Simulation summary

Within r2SCAN meta-GGA, Ti17MnO3 in R3m, No. 160 is found to have a calculated band gap Eg of 0.00 eV. Within HSE06 hybrid DFT, CsLi2As in I4_1/amd, No. 141 is found to have a calculated band gap Eg of 1.25 eV. Ag2MgGeS4 in Pc, No. 7 was studied in r2SCAN meta-GGA, where its calculated band gap Eg equals 1.88 eV. Within HSE06 hybrid DFT, Sc2O2Se in P-3m1, No. 164 is found to have a calculated band gap Eg of 2.11 eV. CuAlSn2 in Cmmm, No. 65 was studied in r2SCAN meta-GGA, where its calculated band gap Eg equals 0.00 eV. Within r2SCAN meta-GGA, AlTi3N5 in Cmcm, No. 63 is found to have a calculated band gap Eg of 0.00 eV. NbAsS5 in C2/m, No. 12 was studied in r2SCAN+rVV10, where its calculated band gap Eg equals 0.00 eV. Fr2BiH in I4mm, No. 107 was studied in r2SCAN+rVV10, where its calculated band gap Eg equals 0.49 eV.